Relaxed structures from a DFT study of F on O's site next to a vacancy of Hf in HfSiO4 (I41/amd)

They can include metastable forms, forms that only their symmetry keeps from distorting, and reference structures, such as a clean host or a free molecule. Many lattices were held, and may come from another functional. Learned potentials proposed many of the starting structures, and made any amorphous part.

A supercell with the defect (1 F, 15 Hf, 63 O and 16 Si atoms, charge -1), relaxed in r2SCAN:
95
Lattice="-6.5812 -6.5812 -5.9708 -6.5812 6.5812 5.9708 -6.5812 6.5812 -5.9708" pbc="T T T"
O -13.161 0.444 -10.776
Si -13.181 1.674 -9.711
O -14.414 1.701 -8.653
O -11.972 1.668 -8.627
Hf -9.888 1.615 -8.201
O -9.817 -2.871 -7.816
O -9.814 -0.443 -7.798
O -9.977 3.717 -7.811
O -16.493 3.485 -7.606
O -13.249 3.75 -7.098
Si -9.829 -1.66 -6.676
Hf -13.17 1.642 -6.714
Si -16.366 4.755 -6.702
Si -9.902 4.926 -6.724
O -11.095 1.643 -6.31
O -8.678 1.668 -6.309
O -11.179 -1.67 -5.859
O -8.519 -1.687 -5.757
O -8.657 4.955 -5.676
O -17.629 5.053 -5.729
O -15.214 4.824 -5.554
O -11.079 4.928 -5.615
Hf -6.587 -1.631 -5.352
Hf -6.559 4.952 -5.252
Si -9.886 1.639 -5.206
Hf -13.136 4.946 -5.17
O -6.602 -3.716 -4.849
O -13.184 0.446 -4.827
O -6.644 0.437 -4.83
O -13.135 2.861 -4.794
O -6.551 2.865 -4.812
O -13.161 7.015 -4.745
O -9.86 2.921 -4.179
O -9.893 0.527 -4.073
O -16.422 6.993 -4.129
O -9.879 7.032 -4.129
Si -13.158 1.635 -3.734
Si -6.577 1.64 -3.74
Hf -16.424 4.924 -3.699
Hf -9.834 4.928 -3.732
Si -13.161 8.254 -3.712
O -5.783 -1.635 -3.367
O -7.766 4.947 -3.357
O -14.339 4.928 -3.294
O -11.903 4.945 -3.324
O -5.343 4.942 -3.342
O -8.317 -1.258 -2.748
O -14.382 1.638 -2.662
O -5.362 1.625 -2.665
O -11.933 8.263 -2.651
O -11.956 1.635 -2.644
O -7.771 1.669 -2.645
O -14.379 8.275 -2.637
Hf -9.849 1.614 -2.335
Hf -3.301 1.651 -2.253
Si -13.109 4.937 -2.252
Si -6.562 4.953 -2.252
Hf -9.885 8.161 -2.162
Si -6.774 -1.548 -2.106
O -9.269 -0.602 -1.815
O -3.399 -0.439 -1.824
O -9.844 3.679 -1.826
O -9.833 6.091 -1.807
O -13.054 3.705 -1.206
O -6.614 3.718 -1.213
O -13.086 6.17 -1.206
O -6.618 6.195 -1.222
O -13.166 10.315 -1.136
O -6.514 -0.383 -1.037
Hf -13.142 1.627 -0.761
Hf -6.597 1.702 -0.726
Si -9.816 4.876 -0.721
Hf -13.181 8.25 -0.739
O -11.054 1.496 -0.379
O -8.643 1.627 -0.318
O -2.07 1.609 -0.341
O -4.509 1.666 -0.325
O -11.113 8.086 -0.293
O -8.658 8.124 -0.293
O -11.056 4.908 0.346
O -8.628 4.897 0.375
Si -9.869 1.599 0.734
Si -3.286 1.585 0.706
Hf -6.446 4.95 0.798
Si -9.888 8.167 0.761
O -6.597 2.857 1.152
F -3.269 2.847 1.712
O -9.94 2.827 1.803
O -9.91 9.415 1.801
O -9.893 6.979 1.862
Hf -9.886 4.904 2.248
O -5.48 4.951 2.625
O -7.932 4.916 2.752
Si -6.622 4.935 3.719
O -6.622 6.152 4.816

A supercell with the defect (1 F, 15 Hf, 63 O and 16 Si atoms, charge -1), relaxed in HSE06:
95
Lattice="-6.5812 -6.5812 -5.9708 -6.5812 6.5812 5.9708 -6.5812 6.5812 -5.9708" pbc="T T T"
O -13.161 0.443 -10.778
Si -13.181 1.672 -9.714
O -14.411 1.702 -8.652
O -11.974 1.669 -8.628
Hf -9.886 1.617 -8.205
O -9.819 -2.868 -7.824
O -9.817 -0.443 -7.808
O -9.975 3.722 -7.816
O -16.491 3.476 -7.591
O -13.256 3.753 -7.089
Si -9.826 -1.658 -6.686
Hf -13.167 1.641 -6.715
Si -16.369 4.749 -6.692
Si -9.902 4.929 -6.727
O -11.089 1.65 -6.314
O -8.678 1.672 -6.315
O -11.173 -1.667 -5.865
O -8.515 -1.681 -5.772
O -17.627 5.043 -5.718
O -8.661 4.957 -5.676
O -11.077 4.932 -5.617
O -15.216 4.828 -5.548
Hf -6.59 -1.634 -5.357
Hf -6.56 4.95 -5.251
Si -9.883 1.652 -5.21
Hf -13.136 4.944 -5.169
O -6.603 -3.725 -4.858
O -13.175 0.445 -4.832
O -6.643 0.441 -4.839
O -13.132 2.856 -4.796
O -6.554 2.861 -4.814
O -13.158 7.016 -4.746
O -9.857 2.93 -4.179
O -9.889 0.548 -4.071
O -16.424 6.997 -4.13
O -9.877 7.038 -4.129
Si -13.153 1.632 -3.735
Si -6.576 1.637 -3.743
Hf -16.425 4.926 -3.699
Hf -9.834 4.933 -3.734
Si -13.156 8.251 -3.711
O -5.833 -1.637 -3.372
O -7.765 4.948 -3.358
O -14.336 4.927 -3.296
O -11.905 4.944 -3.328
O -5.346 4.939 -3.345
O -8.346 -1.254 -2.713
O -14.375 1.633 -2.663
O -5.362 1.622 -2.668
O -11.955 1.632 -2.643
O -7.767 1.666 -2.645
O -14.372 8.271 -2.636
O -11.931 8.261 -2.648
Hf -9.846 1.627 -2.339
Hf -3.299 1.65 -2.258
Si -13.107 4.936 -2.254
Si -6.562 4.952 -2.253
Hf -9.882 8.16 -2.154
Si -6.798 -1.548 -2.099
O -9.283 -0.615 -1.813
O -3.395 -0.442 -1.831
O -9.843 3.686 -1.828
O -9.837 6.091 -1.807
O -13.052 3.706 -1.208
O -6.61 3.719 -1.212
O -13.081 6.166 -1.207
O -6.612 6.194 -1.224
O -13.165 10.315 -1.132
O -6.523 -0.385 -1.032
Hf -13.139 1.624 -0.763
Hf -6.596 1.701 -0.726
Si -9.817 4.879 -0.718
Hf -13.179 8.248 -0.738
O -11.05 1.505 -0.381
O -8.643 1.629 -0.322
O -2.072 1.605 -0.349
O -4.506 1.66 -0.333
O -11.108 8.086 -0.292
O -8.657 8.119 -0.294
O -11.052 4.908 0.353
O -8.628 4.898 0.376
Si -9.867 1.602 0.732
Si -3.285 1.583 0.699
Hf -6.43 4.948 0.794
Si -9.884 8.167 0.762
O -6.589 2.852 1.151
F -3.27 2.847 1.695
O -9.931 2.826 1.805
O -9.904 9.411 1.803
O -9.887 6.981 1.862
Hf -9.865 4.905 2.245
O -5.487 4.947 2.621
O -7.929 4.913 2.756
Si -6.621 4.931 3.721
O -6.612 6.146 4.818

A supercell with the defect (1 F, 15 Hf, 63 O and 16 Si atoms, charge -1), relaxed in PBEsol:
95
Lattice="-6.5812 -6.5812 -5.9708 -6.5812 6.5812 5.9708 -6.5812 6.5812 -5.9708" pbc="T T T"
O -13.161 0.44 -10.786
Si -13.18 1.673 -9.711
O -14.415 1.705 -8.644
O -11.969 1.664 -8.618
Hf -9.887 1.615 -8.2
O -9.818 -2.872 -7.825
O -9.812 -0.441 -7.808
O -9.975 3.715 -7.819
O -16.499 3.485 -7.614
O -13.245 3.747 -7.091
Si -9.832 -1.659 -6.677
Hf -13.169 1.644 -6.714
Si -16.365 4.759 -6.702
Si -9.896 4.926 -6.723
O -11.095 1.639 -6.316
O -8.674 1.662 -6.315
O -11.191 -1.667 -5.861
O -8.519 -1.688 -5.748
O -8.65 4.953 -5.665
O -17.628 5.06 -5.714
O -11.076 4.927 -5.605
O -15.209 4.827 -5.547
Hf -6.586 -1.632 -5.356
Hf -6.557 4.95 -5.252
Si -9.885 1.63 -5.202
Hf -13.135 4.945 -5.173
O -6.6 -3.715 -4.859
O -13.189 0.444 -4.838
O -6.643 0.432 -4.84
O -13.131 2.863 -4.804
O -6.549 2.865 -4.822
O -13.163 7.013 -4.757
O -9.857 2.917 -4.167
O -9.894 0.512 -4.06
O -16.42 6.993 -4.119
O -9.878 7.031 -4.119
Si -13.157 1.634 -3.734
Si -6.576 1.638 -3.74
Hf -16.424 4.925 -3.701
Hf -9.832 4.926 -3.733
Si -13.162 8.253 -3.712
O -5.779 -1.639 -3.377
O -7.767 4.946 -3.365
O -14.343 4.926 -3.304
O -11.901 4.946 -3.334
O -5.34 4.94 -3.35
O -8.328 -1.252 -2.754
O -14.383 1.638 -2.653
O -5.359 1.626 -2.654
O -11.953 1.632 -2.635
O -7.772 1.667 -2.635
O -14.381 8.275 -2.627
O -11.931 8.259 -2.642
Hf -9.849 1.615 -2.329
Hf -3.3 1.653 -2.252
Si -13.109 4.936 -2.254
Si -6.561 4.953 -2.25
Hf -9.884 8.16 -2.161
Si -6.777 -1.548 -2.111
O -9.259 -0.592 -1.82
O -3.395 -0.436 -1.831
O -9.846 3.678 -1.837
O -9.835 6.093 -1.816
O -13.05 3.7 -1.2
O -6.621 3.716 -1.201
O -13.086 6.173 -1.2
O -6.624 6.198 -1.212
O -13.16 10.312 -1.129
O -6.506 -0.383 -1.031
Hf -13.143 1.625 -0.761
Hf -6.597 1.7 -0.726
Si -9.818 4.876 -0.721
Hf -13.181 8.249 -0.74
O -11.057 1.493 -0.388
O -8.645 1.629 -0.33
O -2.068 1.615 -0.348
O -4.512 1.67 -0.333
O -11.116 8.082 -0.302
O -8.655 8.124 -0.303
O -11.061 4.909 0.354
O -8.63 4.898 0.386
Si -9.871 1.602 0.736
Si -3.287 1.59 0.71
Hf -6.458 4.95 0.794
Si -9.888 8.17 0.761
O -6.601 2.859 1.144
F -3.276 2.859 1.724
O -9.943 2.832 1.814
O -9.91 9.42 1.81
O -9.893 6.979 1.872
Hf -9.891 4.906 2.251
O -5.467 4.953 2.611
O -7.931 4.911 2.738
Si -6.616 4.933 3.713
O -6.62 6.151 4.822

A supercell with the defect (1 F, 15 Hf, 63 O and 16 Si atoms, charge -1), relaxed in RPBE:
95
Lattice="-6.5812 -6.5812 -5.9708 -6.5812 6.5812 5.9708 -6.5812 6.5812 -5.9708" pbc="T T T"
O -13.17 0.44 -10.773
Si -13.184 1.676 -9.709
O -14.424 1.718 -8.652
O -11.968 1.662 -8.627
Hf -9.89 1.613 -8.197
O -9.813 -2.871 -7.806
O -9.802 -0.438 -7.788
O -9.978 3.712 -7.81
O -16.529 3.49 -7.627
O -13.239 3.742 -7.109
Si -9.826 -1.656 -6.662
Hf -13.171 1.644 -6.714
Si -16.37 4.757 -6.715
Si -9.895 4.926 -6.722
O -11.102 1.633 -6.307
O -8.673 1.664 -6.301
O -11.183 -1.66 -5.847
O -8.527 -1.689 -5.718
O -8.647 4.948 -5.672
O -17.632 5.081 -5.736
O -15.211 4.816 -5.564
O -11.079 4.927 -5.613
Hf -6.588 -1.629 -5.347
Hf -6.553 4.953 -5.254
Si -9.89 1.616 -5.199
Hf -13.137 4.946 -5.178
O -6.601 -3.706 -4.843
O -13.199 0.442 -4.824
O -6.652 0.429 -4.823
O -13.13 2.868 -4.796
O -6.541 2.872 -4.812
O -13.172 7.008 -4.749
O -9.865 2.905 -4.173
O -9.905 0.481 -4.077
O -16.418 6.988 -4.123
O -9.879 7.042 -4.123
Si -13.162 1.638 -3.732
Si -6.577 1.643 -3.739
Hf -16.423 4.925 -3.698
Hf -9.831 4.922 -3.732
Si -13.166 8.251 -3.711
O -5.741 -1.638 -3.368
O -7.768 4.942 -3.356
O -14.346 4.922 -3.297
O -5.334 4.945 -3.338
O -11.898 4.951 -3.323
O -8.32 -1.287 -2.789
O -14.391 1.65 -2.661
O -5.358 1.624 -2.66
O -11.931 8.256 -2.653
O -11.954 1.628 -2.644
O -7.779 1.677 -2.648
O -14.388 8.28 -2.635
Hf -9.855 1.594 -2.337
Si -13.111 4.937 -2.253
Hf -3.302 1.655 -2.245
Si -6.56 4.954 -2.248
Hf -9.888 8.158 -2.159
Si -6.766 -1.553 -2.123
O -9.254 -0.605 -1.837
O -3.392 -0.432 -1.819
O -9.849 3.663 -1.827
O -9.825 6.089 -1.809
O -13.053 3.7 -1.205
O -6.614 3.715 -1.207
O -13.098 6.177 -1.206
O -6.627 6.202 -1.22
O -6.507 -0.381 -1.051
O -13.151 10.311 -1.138
Hf -13.147 1.628 -0.758
Hf -6.6 1.702 -0.726
Si -9.813 4.867 -0.722
Hf -13.185 8.252 -0.738
O -11.064 1.479 -0.38
O -8.646 1.615 -0.322
O -2.067 1.624 -0.332
O -4.519 1.676 -0.318
O -11.123 8.07 -0.29
O -8.657 8.136 -0.291
O -11.062 4.912 0.342
O -8.622 4.891 0.378
Si -9.875 1.596 0.735
Si -3.29 1.61 0.718
Hf -6.448 4.951 0.81
Si -9.892 8.17 0.765
O -6.602 2.862 1.156
F -3.281 2.898 1.712
O -9.95 2.833 1.799
O -9.925 9.426 1.801
O -9.888 6.976 1.866
Hf -9.892 4.904 2.248
O -5.43 4.961 2.632
O -7.916 4.906 2.742
Si -6.6 4.935 3.712
O -6.628 6.158 4.812
